reaction Ru(CH2CHCHCH2)(PhEt)* → Ru(CH2CHCHCH)(PhEt)* + H* on Ru(10-15) precovered with 5.9 CO per nm², 1.69 nm² cell, PhEt: ethylbenzene / optB88-vdW//rev-vdW-DF2 (remark: the same calculation in rev-vdW-DF2 missed its lab check on clean surfaces' barriers; an adsorbed state may be short-lived) / Ea from the adsorbed reactant 0.73 eV
reaction Rh(C2H4)2(Cp)* → Rh(C2H4)2* + (Cp)* on Rh(111) precovered with 10.2 O per nm², 1.57 nm² cell / optB88-vdW//rev-vdW-DF2 (remark: the same calculation in rev-vdW-DF2 missed its lab check on clean surfaces' barriers; includes a transfer of charge that depends on the cell, and is probably overstated; the barrier may be too high, as the path starts above the reactants' lowest state; DFT didn't follow the whole path) / Ea from the adsorbed reactant 1.47 eV
reaction Ni(CH2CHCH2)(Cp)* → Ni(Cp)* + CH2CHCH2* on Ni/Si-terminated NiSi(111) precovered with 2.6 H per nm², 1.16 nm² cell / rev-vdW-DF2 (remark: this method missed its lab check on clean surfaces' barriers; the layer rearranges into a higher form than its reference, and a lower one may exist; the barrier may be too high, as the path starts above the reactants' lowest state) / Ea from the adsorbed reactant 0.88 eV
reaction Mo((CH3)3CN)2Cl2* → Mo((CH3)3CN)2Cl* + Cl* on Mo(110) precovered with 11.4 O per nm², 1.75 nm² cell / RPBE//rev-vdW-DF2 (remark: the layer rearranges into a higher form than its reference, and a lower one may exist; it may split as it lands; the layer has a lower arrangement that the search missed; the barrier may be too high, as the path starts above the reactants' lowest state; the reactant is unbound in this method, so this means little) / Ea from the adsorbed reactant 0.45 eV
CH3CH(CH3)OH* → CH3CH(CH2)OH* + H* on Ir(111) precovered with 2.9 PF3/nm², 1.03 nm² cell / optB88-vdW//rev-vdW-DF2 (remark: the same calculation in rev-vdW-DF2 missed its lab check on clean surfaces' barriers) / Ea from the adsorbed reactant 0.82 eV / coverage-induced shift of the transition-state energy from its clean-surface value, both relative to the gas phase -0.12 eV